Relaxed structures from a DFT study of these cases:
- an O vacancy with added H near the interface of Al2O3 on In-terminated InP(001)
- an O vacancy near the interface of Al2O3 on In-terminated InP(001)

They can include metastable forms and reference structures, such as a clean host or a free molecule. Learned potentials proposed many of the starting structures, and made any amorphous part.

A periodic cell (Al58H3In56O97P48, net moment 1 μB), relaxed in r2SCAN:
262
Lattice="11.8136 0 0 0 11.8136 0 0.3338 0.4991 31.6408" pbc="T T T"
In 0.505 0.155 0.073
In 8.976 3.062 0.13
O 7.876 10.858 0.11
In 2.759 3.321 0.208
In 11.482 6.321 0.162
In 6.049 0.056 0.42
In 8.916 9.252 0.921
In 2.936 9.1 0.997
P 4.514 4.777 1.524
P 7.402 1.795 1.686
P 10.275 4.66 1.682
P 1.541 1.738 1.817
P 1.347 7.424 1.829
P 7.305 7.505 1.763
P 10.642 10.803 1.857
P 4.544 10.656 2.037
In 5.885 3.297 3.122
In 8.955 0.33 3.191
In 11.813 3.219 3.172
In 3.056 6.085 3.199
In 8.839 6.106 3.242
In 0.042 9.126 3.303
In 2.966 0.35 3.378
In 5.969 9.007 3.364
P 4.536 1.8 4.728
P 10.36 1.797 4.735
P 1.538 4.638 4.674
P 7.37 4.655 4.723
P 10.356 7.596 4.699
P 7.498 10.59 4.672
P 4.41 7.597 4.768
P 1.546 10.575 4.779
In 5.994 0.245 6.156
In 11.834 0.267 6.173
In 2.997 3.204 6.203
In 8.873 3.224 6.214
In 0.069 6.142 6.152
In 5.936 6.141 6.213
In 8.924 9.104 6.185
In 2.998 9.115 6.259
P 1.518 1.717 7.662
P 7.431 1.714 7.683
P 4.464 4.671 7.688
P 10.388 4.694 7.656
P 1.506 7.621 7.679
P 7.425 7.641 7.656
P 4.507 10.604 7.67
P 10.386 10.586 7.661
In 2.999 0.247 9.142
In 8.916 0.238 9.146
In 5.95 3.197 9.149
In 11.847 3.193 9.131
In 2.994 6.152 9.145
In 8.919 6.178 9.131
In 5.959 9.108 9.148
In 11.847 9.11 9.145
P 4.468 1.728 10.621
P 10.39 1.71 10.627
P 1.492 4.693 10.599
P 7.445 4.691 10.598
P 4.496 7.602 10.614
P 10.383 7.639 10.636
P 1.506 10.59 10.619
P 7.446 10.571 10.62
In 2.968 9.059 12.039
In 11.843 0.231 12.139
In 5.983 0.261 12.07
In 2.973 3.227 12.053
In 8.921 3.221 12.073
In 11.847 6.145 12.114
In 5.993 6.152 12.114
In 8.907 9.104 12.118
P 4.481 10.531 13.442
P 7.434 1.774 13.543
P 4.477 4.659 13.542
P 1.488 1.802 13.552
P 10.385 4.66 13.6
P 1.523 7.613 13.582
P 7.497 7.586 13.623
P 10.345 10.573 13.626
In 3.034 0.258 14.829
In 5.888 3.156 15.047
In 3.017 6.115 15.025
In 5.986 9.148 14.955
In 8.917 0.359 15.06
In 11.871 3.254 15.141
In 11.793 9.008 15.079
In 8.939 6.07 15.161
P 1.425 10.744 16.272
P 4.598 1.425 16.448
P 4.595 7.593 16.443
P 7.329 10.728 16.428
P 10.372 1.784 16.645
P 7.375 4.567 16.588
P 1.558 4.748 16.601
P 10.506 7.431 16.696
In 2.981 9.185 17.416
In 3 2.939 17.585
In 8.926 9.162 17.579
In 6.29 6.393 17.957
In 11.491 11.667 17.965
In 8.732 3.011 18.175
O 1.501 8.048 18.346
In 6.12 12.014 18.383
In 0.432 6.297 18.489
O 7.335 8.045 18.553
H 1.55 2.179 18.878
O 7.769 1.323 19.131
O 4.365 3.344 19.081
O 2.683 10.241 19.27
H 9.211 4.077 19.432
O 8.554 10.18 19.426
O 11.915 4.599 19.61
O 4.46 0.678 19.75
Al 1.327 9.088 19.743
O 2.958 5.927 19.793
O 5.601 10.158 19.772
O 5.765 5.82 19.934
Al 7.098 9.193 19.889
Al 4.267 4.824 20.013
O 11.392 9.219 19.988
Al 0.691 3.03 20.054
O 11.558 11.659 20.119
Al 3.997 10.844 20.307
Al 10.07 10.547 20.358
Al 4.628 2.25 20.637
O 11.942 6.868 20.736
Al 7.957 1.39 20.93
O 11.142 2.318 20.861
O 6.351 2.468 21.028
O 2.302 8.476 21.098
Al 2.912 6.875 21.239
O 9.457 12.143 21.326
O 1.593 3.681 21.374
Al 0.56 5.266 21.35
O 7.116 8.139 21.352
O 4.152 3.823 21.472
Al 6.083 6.665 21.493
Al 11.018 8.221 21.527
O 9.589 9.439 21.631
Al 11.351 0.722 21.746
O 8.614 2.979 21.786
O 3.207 10.712 21.998
O 4.455 6.887 22.105
O 7.192 12.032 22.113
Al 10.309 3.214 22.151
Al 7.005 3.632 22.22
O 4.279 1.27 22.252
O 10.949 4.826 22.394
O 2.067 5.856 22.45
O 1.252 0.982 22.463
O 6.835 5.386 22.504
O 9.83 7.29 22.601
Al 8.449 8.493 22.648
Al 2.826 4.154 22.66
O 0.334 9.029 22.704
Al 2.155 9.321 22.663
Al 2.864 0.403 22.923
Al 5.879 1.057 22.916
Al 8.915 11.492 23.004
O 10.835 11.445 23.193
O 10.982 2.253 23.443
O 6.51 2.638 23.586
Al 10.228 5.939 23.612
O 4.092 4.726 23.846
O 2.91 8.17 23.806
O 8.469 9.956 23.814
O 1.57 3.698 23.948
Al 3.695 6.532 23.928
Al 0.988 2.02 23.959
O 7.554 7.677 23.995
Al 11.729 10.195 23.989
O 8.786 1.074 24.163
Al 7.136 6.004 24.226
O 1.726 10.343 24.263
O 8.856 5.138 24.379
O 2.792 1.213 24.504
O 6.085 0.412 24.614
O 11.629 6.341 24.635
Al 7.297 1.691 24.845
O 5.236 6.8 24.826
Al 1.11 5.124 24.932
Al 10.255 1.616 25.108
Al 8.111 8.942 25.267
Al 2.357 8.985 25.273
O 12.035 1.371 25.41
Al 4.955 4.587 25.373
O 6.715 4.75 25.403
O 2.562 5.96 25.423
O 10.921 9.556 25.414
O 6.296 9.543 25.554
O 9.363 7.581 25.756
Al 8.453 4.127 25.88
Al 11.295 7.756 25.876
O 10.164 3.309 25.964
Al 5.342 8.133 26.017
Al 3.654 1.399 26.053
O 4.565 2.972 26.12
Al 6.024 11.201 26.088
O 7.776 2.498 26.264
O 1.186 8.312 26.386
O 3.684 8.74 26.392
O 9.684 0.466 26.501
O 0.97 4.32 26.526
O 4.517 11.807 26.746
O 8.521 9.731 26.875
Al 10.211 10.514 26.888
Al 0.718 0.96 27.009
O 4.459 5.329 27.021
Al 2.577 5.095 27.174
O 11.032 6.55 27.217
Al 9.269 6.648 27.241
O 6.502 7.452 27.228
O 12.023 11.16 27.247
O 2.355 1.448 27.296
Al 11.345 3.592 27.267
O 8.609 5.041 27.422
O 6.897 12.086 27.4
Al 8.385 1.29 27.611
Al 2.55 8.076 27.765
Al 4.787 3.642 27.881
O 11.5 1.987 28.048
O 1.875 6.426 28.142
Al 7.601 8.866 28.236
Al 5.512 6.33 28.27
O 3.049 3.793 28.385
O 10.752 9.431 28.421
Al 5.344 12.156 28.532
O 4.861 2.068 28.61
O 6.129 4.63 28.645
Al 12.03 6.128 28.568
O 4.105 7.53 28.568
O 6.025 9.703 28.584
O 8.781 7.479 28.658
O 8.54 2.685 28.774
Al 0.365 10.352 28.779
Al 3.038 1.929 28.935
Al 7.856 4.265 28.904
O 11.592 4.43 28.855
O 1.959 9.518 28.868
O 9.186 12.129 29.046
O 3.646 11.953 29.335
Al 10.642 1.215 29.429
Al 5.133 8.569 29.556
Al 9.954 8.404 29.676
O 11.418 7.118 29.81
O 8.414 9.548 29.75
O 6.108 7.122 29.915
O 11.771 11.703 29.905
Al 2.985 10.511 29.972
Al 8.014 11.216 29.999
O 6.414 12.027 30.012
O 1.712 2.159 30.14
Al 0.54 3.499 30.188
O 8.113 4.859 30.603
O 10.896 2.472 30.74
O 4.152 9.394 30.71
H 4.278 2.977 30.876
O 1.268 4.748 31.194
O 10.338 8.468 31.425
O 2.093 10.848 31.441
In 6.791 6.242 31.63

A periodic cell (Al58H3In56O97P48, charge -1), relaxed in r2SCAN:
262
Lattice="11.8136 0 0 0 11.8136 0 0.3338 0.4991 31.6408" pbc="T T T"
In 6.466 5.749 0.002
In 0.541 0.137 0.101
In 8.989 3.057 0.118
O 7.874 10.847 0.13
In 2.792 3.308 0.226
In 11.499 6.32 0.172
In 6.05 0.065 0.412
In 8.928 9.246 0.928
In 2.962 9.092 1.016
P 4.522 4.792 1.525
P 7.406 1.805 1.673
P 10.278 4.662 1.674
P 1.553 1.742 1.829
P 1.353 7.432 1.835
P 7.306 7.514 1.766
P 10.648 10.808 1.853
P 4.552 10.673 2.039
In 5.897 3.312 3.116
In 8.96 0.345 3.179
In 11.82 3.233 3.17
In 3.061 6.096 3.203
In 8.847 6.117 3.236
In 0.05 9.14 3.305
In 2.977 0.36 3.39
In 5.978 9.027 3.365
P 4.543 1.825 4.719
P 10.356 1.819 4.72
P 1.538 4.658 4.665
P 7.372 4.677 4.712
P 10.354 7.618 4.686
P 7.502 10.615 4.66
P 4.409 7.621 4.756
P 1.545 10.595 4.777
In 6 0.273 6.15
In 0.07 6.17 6.141
In 11.833 0.297 6.166
In 3.002 3.23 6.195
In 8.876 3.25 6.206
In 5.938 6.169 6.202
In 8.925 9.133 6.177
In 2.998 9.137 6.256
P 1.514 1.754 7.641
P 10.385 4.729 7.634
P 7.418 7.678 7.634
P 4.501 10.641 7.646
P 10.377 10.627 7.642
P 7.428 1.75 7.666
P 4.46 4.707 7.668
P 1.494 7.654 7.663
In 2.994 0.286 9.126
In 8.913 0.283 9.141
In 5.947 3.237 9.136
In 11.847 3.237 9.117
In 2.985 6.186 9.129
In 8.919 6.221 9.11
In 5.951 9.15 9.131
In 11.837 9.154 9.131
P 4.459 1.771 10.591
P 10.386 1.767 10.6
P 1.488 4.735 10.581
P 7.442 4.739 10.563
P 4.473 7.652 10.579
P 10.365 7.691 10.606
P 1.489 10.643 10.587
P 7.427 10.621 10.589
In 2.963 3.257 12.042
In 2.946 9.113 12.015
In 5.97 0.312 12.057
In 11.835 0.291 12.123
In 8.924 3.286 12.059
In 5.984 6.206 12.071
In 11.843 6.209 12.088
In 8.882 9.158 12.098
P 4.448 10.593 13.404
P 1.484 1.843 13.54
P 7.437 1.826 13.498
P 4.487 4.704 13.488
P 10.364 4.76 13.565
P 1.479 7.705 13.553
P 7.442 7.659 13.58
P 10.314 10.643 13.571
In 2.978 0.248 14.86
In 3.04 6.22 14.918
In 5.95 9.233 14.937
In 8.909 0.419 15.047
In 5.904 3.209 15.014
In 11.797 3.287 15.091
In 8.951 6.225 15.136
In 11.711 9.092 15.086
P 1.331 10.819 16.31
P 4.654 1.439 16.371
P 1.719 4.676 16.431
P 4.548 7.656 16.412
P 7.268 10.822 16.411
P 7.41 4.62 16.531
P 10.424 1.783 16.578
P 10.485 7.516 16.698
In 2.839 9.178 17.368
In 8.823 9.207 17.511
In 3.048 2.827 17.598
In 6.274 6.413 17.868
In 8.809 3.039 18.069
In 11.432 11.715 18.209
In 6.051 0.293 18.418
O 1.42 7.938 18.375
In 1.183 5.907 18.544
O 7.24 8.068 18.511
H 1.636 2.313 18.576
O 7.771 1.404 19.07
O 4.414 3.29 19.107
H 9.417 4.032 19.343
O 2.633 10.103 19.276
O 8.323 10.195 19.391
O 4.303 0.649 19.709
O 3.161 5.913 19.673
Al 1.305 8.982 19.781
O 5.49 10.15 19.82
O 0.633 4.394 19.922
O 5.892 5.842 19.902
Al 6.952 9.165 19.873
O 0.607 0.759 19.991
Al 4.481 4.775 19.967
Al 9.869 10.5 20.189
Al 1.011 2.579 20.251
O 11.543 9.61 20.257
Al 3.883 10.825 20.292
Al 4.356 2.182 20.711
O 11.788 6.975 20.706
Al 8.025 1.398 20.853
O 9.707 12.128 21.044
O 6.251 2.126 21.09
O 2.267 8.322 21.13
O 11.331 2.495 21.249
O 2.555 2.796 21.185
Al 2.957 6.752 21.201
Al 0.327 5.403 21.35
O 7.051 8.136 21.368
O 4.678 3.957 21.547
Al 6.1 6.628 21.508
O 9.48 9.402 21.514
Al 11.498 0.709 21.607
Al 10.982 8.33 21.594
O 8.521 2.978 21.733
O 3.097 10.657 21.98
Al 6.694 3.599 22.104
O 2.014 5.546 22.124
O 4.444 6.797 22.128
O 7.447 11.974 22.086
O 4.304 1.105 22.322
Al 10.196 3.248 22.319
O 10.826 4.904 22.42
O 6.868 5.373 22.519
Al 2.993 3.981 22.566
Al 8.401 8.491 22.636
O 1.193 0.89 22.65
Al 5.996 1.012 22.745
O 9.838 7.378 22.698
Al 2.137 9.248 22.656
O 0.329 8.998 22.806
Al 9.002 11.464 22.997
Al 2.842 12.153 23.005
O 10.852 11.439 23.099
O 6.494 2.61 23.554
O 10.904 2.483 23.727
Al 10.199 6.009 23.696
O 1.581 3.673 23.784
O 2.872 8.071 23.798
O 8.533 9.926 23.808
O 4.092 4.675 23.86
Al 0.914 2.032 24.004
Al 3.761 6.494 23.975
O 7.56 7.655 24.017
Al 11.769 10.253 24.012
O 8.849 1.031 24.177
Al 7.163 5.963 24.229
O 1.784 10.321 24.284
O 8.877 5.143 24.464
O 6.172 12.163 24.532
O 2.796 1.216 24.558
O 11.68 6.321 24.637
Al 7.325 1.669 24.768
O 5.272 6.791 24.835
Al 1.135 5.053 24.871
Al 10.234 1.652 25.216
Al 2.38 8.94 25.265
Al 8.158 8.926 25.259
Al 4.977 4.503 25.38
O 6.716 4.717 25.412
O 2.569 5.912 25.386
O 10.96 9.585 25.432
O 12.025 1.319 25.461
O 6.34 9.531 25.557
O 9.424 7.569 25.742
Al 8.444 4.107 25.933
Al 11.338 7.751 25.876
Al 5.386 8.127 26.015
Al 6.074 11.21 26.036
Al 3.674 1.364 26.067
O 10.133 3.306 26.136
O 7.783 2.451 26.221
O 4.584 2.93 26.151
O 1.215 8.296 26.398
O 3.712 8.696 26.377
O 1.013 4.238 26.469
O 9.694 0.457 26.566
O 4.562 11.781 26.726
O 8.556 9.704 26.877
Al 10.238 10.506 26.907
Al 0.756 0.929 27.039
O 4.463 5.297 27.007
Al 2.59 5.053 27.15
O 11.059 6.528 27.219
Al 9.294 6.638 27.238
O 6.516 7.438 27.239
O 2.39 1.408 27.327
Al 11.408 3.566 27.304
O 12.051 11.138 27.286
O 6.92 12.052 27.407
O 8.56 5.067 27.452
Al 8.376 1.289 27.628
Al 2.576 8.052 27.763
Al 4.789 3.616 27.904
O 11.562 1.965 28.096
O 1.899 6.394 28.113
Al 7.618 8.862 28.238
Al 5.512 6.316 28.267
O 3.052 3.766 28.392
O 10.773 9.418 28.438
Al 5.372 12.115 28.519
O 4.879 2.037 28.627
Al 12.06 6.128 28.575
O 4.117 7.512 28.581
O 6.038 9.687 28.595
O 6.098 4.626 28.68
O 8.808 7.48 28.653
O 8.453 2.687 28.776
Al 0.392 10.322 28.807
Al 7.828 4.279 28.925
O 11.663 4.424 28.862
O 1.985 9.482 28.883
Al 3.066 1.888 28.954
O 9.201 12.156 29.095
O 3.675 11.91 29.331
Al 10.691 1.18 29.455
Al 5.155 8.55 29.566
Al 9.967 8.399 29.684
O 11.454 7.12 29.816
O 8.433 9.549 29.752
O 6.131 7.11 29.916
O 11.8 11.666 29.94
Al 3.012 10.478 29.984
Al 8.033 11.215 30.018
O 6.427 12.006 30.015
O 1.75 2.13 30.169
Al 0.584 3.479 30.201
O 8.119 4.87 30.615
O 10.92 2.47 30.74
O 4.174 9.363 30.73
H 4.317 2.943 30.913
O 1.304 4.73 31.208
O 10.342 8.451 31.433
O 2.123 10.831 31.449

A periodic cell (Al58H3In56O97P48, net moment 1 μB), relaxed in r2SCAN:
262
Lattice="11.8136 0 0 0 11.8136 0 0.3338 0.4991 31.6408" pbc="T T T"
In 6.482 5.748 0
In 0.535 0.153 0.082
In 9.001 3.071 0.145
O 7.9 10.847 0.12
In 2.785 3.329 0.221
In 11.511 6.321 0.171
In 6.076 0.051 0.428
In 8.941 9.242 0.939
In 2.957 9.097 1.002
P 4.538 4.781 1.529
P 7.423 1.795 1.688
P 10.299 4.664 1.69
P 1.564 1.74 1.818
P 1.369 7.424 1.835
P 7.322 7.504 1.773
P 10.666 10.801 1.858
P 4.561 10.658 2.038
In 5.905 3.294 3.129
In 8.975 0.326 3.194
In 11.832 3.216 3.181
In 3.073 6.082 3.209
In 8.857 6.105 3.252
In 0.062 9.123 3.311
In 2.984 0.349 3.386
In 5.982 9.008 3.372
P 4.553 1.8 4.731
P 10.375 1.794 4.735
P 1.554 4.637 4.677
P 7.387 4.653 4.726
P 10.373 7.595 4.703
P 7.514 10.589 4.673
P 4.424 7.596 4.771
P 1.563 10.574 4.781
In 6.008 0.241 6.163
In 11.846 0.262 6.176
In 3.01 3.2 6.21
In 8.887 3.218 6.22
In 0.08 6.137 6.16
In 5.95 6.138 6.217
In 8.935 9.101 6.19
In 3.01 9.111 6.266
P 1.528 1.711 7.659
P 7.444 1.712 7.685
P 4.476 4.671 7.686
P 10.4 4.686 7.66
P 1.516 7.617 7.682
P 7.436 7.638 7.657
P 4.517 10.602 7.671
P 10.394 10.584 7.66
In 3.006 0.244 9.146
In 11.857 3.18 9.136
In 3.004 6.147 9.149
In 8.925 6.169 9.134
In 11.852 9.106 9.147
In 8.924 0.232 9.153
In 5.959 3.195 9.151
In 5.966 9.103 9.153
P 4.474 1.729 10.615
P 10.399 1.701 10.632
P 1.514 4.674 10.595
P 7.445 4.69 10.602
P 4.501 7.599 10.618
P 10.39 7.63 10.63
P 1.509 10.586 10.615
P 7.444 10.572 10.62
In 2.971 9.061 12.042
In 11.855 0.223 12.149
In 5.978 0.265 12.074
In 2.995 3.221 12.071
In 8.916 3.208 12.073
In 5.987 6.144 12.127
In 11.862 6.128 12.094
In 8.9 9.092 12.107
P 4.464 10.55 13.442
P 7.419 1.78 13.546
P 1.516 1.787 13.555
P 4.491 4.649 13.578
P 10.393 4.654 13.572
P 1.544 7.581 13.563
P 7.478 7.598 13.625
P 10.34 10.553 13.605
In 3.038 0.252 14.891
In 8.902 0.337 15.037
In 11.792 8.969 15.031
In 5.944 9.159 14.956
In 5.889 3.139 15.106
In 11.856 3.22 15.107
In 8.925 6.047 15.117
In 3.04 6.128 15.053
P 1.417 10.661 16.236
P 7.277 10.752 16.418
P 4.623 1.409 16.518
P 4.607 7.603 16.493
P 10.404 1.723 16.557
P 7.403 4.598 16.624
P 1.561 4.715 16.589
P 10.466 7.417 16.649
In 2.961 9.159 17.493
In 8.891 9.187 17.497
In 3.023 2.936 17.639
In 6.402 6.504 17.976
In 8.922 3.091 18.104
In 11.731 11.802 18.062
In 0.404 6.242 18.378
O 1.421 8.032 18.408
O 9.996 10.657 18.513
In 6.325 12.043 18.542
O 7.435 8.149 18.675
H 1.596 2.241 18.816
O 7.899 1.551 19.157
O 4.416 3.219 19.168
H 9.71 4.163 19.223
O 2.53 10.287 19.259
O 3.33 5.912 19.65
O 4.551 0.492 19.833
Al 1.308 9.093 19.805
O 7.626 10.69 19.779
O 0.582 4.642 19.902
O 6.03 5.784 19.95
O 5.097 9.562 19.872
Al 4.568 4.76 19.96
Al 6.768 9.165 19.989
Al 9.412 10.734 20.166
Al 1.08 2.99 20.254
Al 3.876 10.709 20.319
O 11.704 9.827 20.431
O 11.659 7.11 20.572
Al 4.413 2.136 20.728
Al 7.984 1.478 20.951
O 11.411 2.366 20.989
O 6.253 2.164 21.139
Al 3.046 6.787 21.097
O 2.268 8.326 21.104
O 9.652 0.392 21.249
O 2.552 2.884 21.213
Al 0.355 5.635 21.341
O 9.363 9.392 21.297
O 7.018 8.131 21.44
Al 6.098 6.631 21.544
Al 10.966 8.529 21.507
O 4.716 3.978 21.572
O 8.542 3.071 21.698
O 3.096 10.631 22.003
Al 11.28 0.898 22.146
Al 10.257 3.313 22.086
Al 6.636 3.665 22.136
O 2.028 5.646 22.087
O 4.454 6.826 22.152
O 7.389 12.059 22.204
O 4.255 1.139 22.363
O 10.887 4.94 22.368
O 1.203 0.872 22.647
Al 3.026 4.077 22.555
O 6.869 5.402 22.564
Al 8.395 8.505 22.598
Al 2.107 9.226 22.637
O 9.875 7.465 22.658
Al 5.943 1.07 22.827
O 0.307 8.988 22.859
Al 2.838 12.075 23.038
Al 8.894 11.532 23.113
O 10.762 11.439 23.343
O 10.898 2.264 23.398
O 6.459 2.677 23.59
Al 10.209 6.077 23.655
O 1.58 3.722 23.762
O 2.879 8.116 23.806
O 8.532 9.929 23.772
O 4.097 4.722 23.863
Al 3.778 6.551 23.96
O 7.591 7.679 24.021
Al 1.151 2.03 24.053
Al 11.773 10.221 24.078
O 8.777 1.128 24.227
Al 7.194 6 24.244
O 1.794 10.378 24.289
O 8.904 5.189 24.429
O 6.116 0.424 24.594
O 2.797 1.24 24.57
O 11.693 6.349 24.606
Al 7.256 1.759 24.847
O 5.284 6.813 24.85
Al 1.152 5.102 24.874
Al 10.248 1.653 25.149
Al 8.182 8.932 25.254
Al 2.41 8.99 25.269
O 12.042 1.453 25.427
Al 5.001 4.571 25.38
O 6.75 4.757 25.424
O 2.589 5.948 25.387
O 6.358 9.559 25.546
O 10.964 9.568 25.481
O 9.443 7.573 25.738
Al 8.482 4.146 25.899
Al 11.364 7.763 25.878
O 10.185 3.335 25.976
Al 5.408 8.156 26.025
Al 3.705 1.396 26.097
O 4.611 2.966 26.126
Al 6.073 11.221 26.065
O 7.79 2.521 26.282
O 1.244 8.322 26.386
O 3.74 8.743 26.377
O 9.722 0.481 26.527
O 1.028 4.269 26.455
O 4.558 11.793 26.748
O 8.568 9.723 26.869
Al 10.244 10.526 26.923
Al 0.745 0.988 27.021
O 4.489 5.328 27.011
Al 2.611 5.086 27.15
O 11.097 6.544 27.208
Al 9.332 6.652 27.237
O 6.553 7.459 27.233
O 12.068 11.184 27.249
O 2.388 1.449 27.316
Al 11.393 3.608 27.255
O 8.649 5.057 27.44
O 6.931 12.09 27.4
Al 8.407 1.302 27.62
Al 2.599 8.084 27.76
Al 4.822 3.646 27.89
O 11.527 2.01 28.054
O 1.923 6.424 28.112
Al 7.641 8.869 28.235
Al 5.551 6.336 28.267
O 3.08 3.795 28.375
O 10.796 9.459 28.442
Al 5.384 12.145 28.536
O 4.894 2.063 28.6
O 6.161 4.636 28.644
Al 12.086 6.149 28.577
O 4.148 7.537 28.563
O 8.841 7.493 28.646
O 6.062 9.706 28.584
O 8.573 2.694 28.783
O 11.667 4.446 28.831
Al 0.415 10.377 28.785
Al 7.891 4.275 28.915
O 2.005 9.527 28.859
Al 3.076 1.931 28.954
O 9.215 12.138 29.056
O 3.687 11.954 29.344
Al 10.665 1.238 29.435
Al 5.175 8.572 29.562
Al 9.995 8.419 29.684
O 8.449 9.553 29.746
O 11.477 7.145 29.811
O 6.149 7.124 29.913
O 11.805 11.728 29.904
Al 3.027 10.51 29.977
Al 8.05 11.218 30.011
O 6.45 12.029 30.016
O 1.743 2.167 30.145
Al 0.576 3.509 30.187
O 8.141 4.868 30.611
O 10.922 2.5 30.736
O 4.188 9.39 30.715
H 4.289 2.99 30.861
O 1.298 4.762 31.19
O 10.352 8.453 31.435
O 2.117 10.841 31.434
